At the r²SCAN level, a neutral missing Ir atom (VIr) in IrIn3 in #63 (24-atom cell, In-rich) shows a formation enthalpy of 0.13 eV.

At the HSE level, the (100) surface of HgSn3SbAs in P21/m (8.7 Å film) shows a calculated bandgap energy of 0.00 eV.